Computed values

* hydroxylated (101) face of α-cristobalite SiO2 with 4.9 OH nm⁻² present as single silanols, band of the rock of CH3 bonded to Si (the higher in wavenumber of 2 such; 4 modes per cell) at the reacting site after the step O-H* + SiMe3(NC4H8) → O-SiMe2(NC4H8)* + CH4, supercell cross-section 1.6 nm²: PBEsol (remark: not checked against measurements; the product may have lower forms) IR intensity per cell from the dynamic dipole normal to the surface 53 km/mol
* amorphous In-Ga mixed oxide with a molar In-to-Ga ratio of 2:1, O atom (bonded to 3 In at 2.06 to 2.15 Å), sample 6, generated by quenching, no defect introduced: LAK on r2SCAN geometries (remark: such values missed their lab check; a learned potential made the glass) ¹⁷O quadrupole coupling C_Q (eQV_zz/h) 3.50 MHz